First-principles data

## rhombohedral Ga2In3P2Sb3 (space group No. 160), uniaxially strained by +1% along [0001]
LDA results
energy relative to the unstrained cell: 0.862 meV/atom
uniaxial stress, positive in tension: 0.983 GPa

## rhombohedral Pb2SeTe (space group No. 166), +3% (0001) biaxial strain, out-of-plane dimension fixed
optB88-vdW results
energy relative to the unstrained cell: 16.27 meV/atom
mean in-plane stress, positive in tension: 2.408 GPa

## AlB5P5As (space group Pm), +2% uniaxial strain along [010], other dimensions held
PET-OMat-S (machine-learned potential) results
energy relative to the unstrained cell: 3.780 meV/atom
uniaxial stress, positive in tension: 4.481 GPa

## orthorhombic GaIn4Sb5 (space group No. 44), -2.4% biaxial strain parallel to (001)
PET-OMAD-S (machine-learned potential) results
energy relative to the unstrained cell: 7.090 meV/atom
mean in-plane stress, positive in tension: -1.404 GPa

## chalcopyrite CuBS2, +0.75% biaxial strain parallel to (100)
PBEsol results
energy relative to the unstrained cell: 0.886 meV/atom
mean in-plane stress, positive in tension: 1.369 GPa

## rocksalt CaO (space group No. 225), -2% biaxial strain parallel to (110)
PET-OMat-S+D3(BJ) (machine-learned potential) results
energy relative to the unstrained cell: 8.310 meV/atom
mean in-plane stress, positive in tension: -4.939 GPa

## tetragonal HgRb2GeSe4 (space group No. 121), -1.5% biaxial strain parallel to (100)
rSCAN results
energy relative to the unstrained cell: 2.770 meV/atom
mean in-plane stress, positive in tension: -0.902 GPa

## Ba2WO5 (space group Pnma), +3.6% uniaxial strain along [100]
CHGNet 0.3.0+D3(BJ) (machine-learned potential) results
energy relative to the unstrained cell: 4.632 meV/atom
uniaxial stress, positive in tension: 2.392 GPa

## cubic HgTe (space group No. 216), -4.5% biaxial strain parallel to (001)
HSE06 results
energy relative to the unstrained cell: 20.29 meV/atom
mean in-plane stress, positive in tension: -2.121 GPa

## SrBi2O4 (space group C2/m), -1% uniaxial strain along [001]
rVV10 results
energy relative to the unstrained cell: 0.174 meV/atom
uniaxial stress, positive in tension: -0.307 GPa

## monoclinic PbO2 (space group No. 12), uniaxially strained by +2% along [010]
PET-OMat-S (machine-learned potential) results
energy relative to the unstrained cell: 2.721 meV/atom
uniaxial stress, positive in tension: 2.834 GPa

## ScTaO4 (space group C2/c), -2.4% biaxial strain in the (001) plane
PBEsol results
energy relative to the unstrained cell: 10.53 meV/atom
mean in-plane stress, positive in tension: -6.707 GPa